First-principles data

gaseous WOCl4(OH2), name: aquatetrachlorooxotungsten | ωB97X-D3(BJ) | shortest W-O distance (center to ligand): 1.663 Å | longest W-O distance (center to ligand): 2.410 Å | shortest W-Cl distance (center to ligand): 2.283 Å | longest W-Cl distance (center to ligand): 2.315 Å | smallest Cl-W-Cl angle: 88 degrees | largest Cl-W-Cl angle: 162 degrees